First-principles data

Crystal & Symmetry & Theory & Result \\
\hline
La2YGa2 & C2/m & r2SCAN & mean Bader effective charge Q$_{B}$ of La 1.09 e; mean Bader effective charge Q$_{B}$ of Y 1.26 e; mean Bader effective charge Q$_{B}$ of Ga -1.72 e \\
tetragonal ScNiCu$_{2}$ & I$\bar{4}$m2 & r2SCAN & mean Bader effective charge Q$_{B}$ of Sc 1.52 e; mean Bader effective charge Q$_{B}$ of Ni -0.58 e; mean Bader effective charge Q$_{B}$ of Cu -0.47 e \\